Calculated properties

cubic Hg2 Nb2 O7 in Fd-3m / r2SCAN+rVV10 / formation energy: -2.1 eV per atom
monoclinic C8 Cd1 F8 N8 S8 Sn7 in Cm / HSE06+D3 / formation energy: -0.6 eV per atom